DFT results

Crystal; Symmetry; System; Theory; Remark; Result; experiment
(001) TaNbB2 surface; Amm2, #38; -; PBEsol; -; E_surf 3.84 J m⁻²; -
SrBeF4; I4_1/amd, #141; -; r²SCAN; -; formation energy from the elements -3.91 eV atom⁻¹; -
Rb6Cu3Mn2TaSe4S8; Fddd, #70; -; r²SCAN; the magnetic order is undecided; "highest magnetic moment on any atom 2.22 μ_B; μ0M 0.07 T; ferromagnetic stabilization energy relative to the lowest competing magnetic order 1 meV per magnetic atom"; -
CdAl2SiP4; Pmn21; Ag on Cd's site; the study of a defect (r2SCAN+rVV10, against HSE06's band edges); -; defect formation energy (DFE) with EF at the center of the band gap, under defect-favoring growth conditions 0.38 eV; -
(131) Nb3Si5As surface; C2, #5; -; r2SCAN+rVV10; -; E_surf 2.02 J m⁻²; -
Al23O7; P3m1, #156; -; PBEsol; -; "Wulff-shape surface energy Σγ_hkl A_hkl/ΣA_hkl 0.62 J m⁻²; largest {hkl} Wulff area fraction 65 %; flatness of the minimum-surface-energy crystal shape 3.49; elongation of the Wulff shape 1; sphericity of the Wulff shape 0.69; E_f of a 5 nm nanoparticle -1.034 eV atom⁻¹"; -
MgAuScO3; R-3m, #166; -; r²SCAN; -; average volume per atom 13.1 Å³ per atom; -
Cu6MgO8; Fm-3m, #225; -; r²SCAN; the magnetic order is undecided; magnetization M 0.13 μB per atom; -
(100) ScIn(PO4)2 surface; I-4m2, #119; -; r²SCAN; -; E_vac − E_VBM 7.99 eV; -
Ba2HfSe2S2; I4/mmm, #139; -; HSE06; -; theoretical bandgap 1.37 eV; -
Na2WO4; P-1, #2; -; r²SCAN; -; "density 4.48 g/cc; ΔE vs. competing phases 32 meV atom⁻¹; E_coh per atom 5.38 eV atom⁻¹"; -
(021) CuZn23O24 surface; Cmmm, #65; -; r²SCAN; -; E_surf 1.01 J m⁻²; -
WIr2; Cmcm; -; r²SCAN; -; B0 371 GPa; -
KNb2Cl9; P63/mmc; -; r2SCAN+rVV10; -; magnetization M 0.00 μB per atom; -
LiNbO3-type MgSnO3; -; -; HSE06; -; "theoretical smallest direct gap 4.26 eV; theoretical band gap including spin-orbit coupling 4.14 eV"; MgSnO3 (phase not stated): optical gap = 3.38 eV (film, direct allowed, spray-deposited from 1:1 Mg:Sn solution, annealed at 500 C, Tauc plot)
Ba2MoO4; I4/mmm, #139; -; r²SCAN; -; "density 6.57 g/cc; ΔE vs. competing phases -9 meV atom⁻¹; E_coh per atom 5.71 eV atom⁻¹; density of states at the Fermi energy 0.19 per eV per atom"; -
K6MgTa2(PO4)6; R-3, #148; -; r2SCAN+rVV10; -; formation energy from the elements -2.68 eV atom⁻¹; -
Pb2Sc9N6S2; P-3m1; -; r²SCAN; -; average volume per atom 14.9 Å³ per atom; -
Lu2MgPtO6; P2_1/c, #14; -; r²SCAN; -; B0 184 GPa; -
MgHfTa2O8; C2/c, #15; -; HSE06; -; "high-frequency dielectric constant ε∞ 4.11; min ω_opt(Γ) 72 cm⁻¹; ω_max(Γ) with LO–TO splitting 864 cm⁻¹"; -
InMo6Se2S6; R-3, #148; -; r²SCAN; -; "density 6.00 g/cc; ΔE vs. competing phases 57 meV atom⁻¹; E_coh per atom 4.63 eV atom⁻¹; density of states at the Fermi energy 0.54 per eV per atom"; -
Zn2GaO2(BO3); Pbam, #55; -; HSE06; -; theoretical bandgap 4.47 eV; -
ThZr2N4; Cmcm, #63; -; HSE06; -; "theoretical smallest direct gap 0.87 eV; theoretical band gap including spin-orbit coupling 0.43 eV"; -
ZrSn2S6; P-31m; -; r2SCAN+rVV10; -; magnetization M 0.00 μB per atom; -
SrCa2SnTe4; P4/mmm; -; HSE06; -; "theoretical smallest direct gap 0.82 eV; theoretical band gap including spin-orbit coupling 0.48 eV"; -
In2Ga7AlAs10; P1, #1; -; the study of doping limits (r2SCAN+rVV10, against HSE06's band edges); -; "upper limit of the Fermi level under n-type doping, measured down from the CBM -0.35 eV; p-type Fermi level limit above Ev -0.61 eV"; -
Zr2GaSi2Sb; Cmcm, #63; -; r²SCAN; -; "density 6.26 g/cc; ΔE vs. competing phases 136 meV atom⁻¹; E_coh per atom 4.95 eV atom⁻¹; density of states at the Fermi energy 0.43 per eV per atom"; -
Dy14In2O23(O2); P1, #1; -; r²SCAN; -; "G-modulus 63 GPa; Young's modulus E 166 GPa"; -
(10-1) Ag2CdSnSe4 surface; Pm, #6; -; r2SCAN+rVV10; -; E_surf 0.38 J m⁻²; -
Pb26HgSe27; Fm-3m, #225; no spin; HSEsol; -; formation energy from the elements -0.58 eV atom⁻¹; -
CuAsSe2; Cmc2_1, #36; -; r2SCAN+rVV10; -; "density 5.32 g/cc; ΔE vs. competing phases 32 meV atom⁻¹; E_coh per atom 3.27 eV atom⁻¹; density of states at the Fermi energy 0.13 per eV per atom"; -
In3AsSe6; P-1; -; HSE06+D3; -; formation energy from the elements -0.49 eV atom⁻¹; -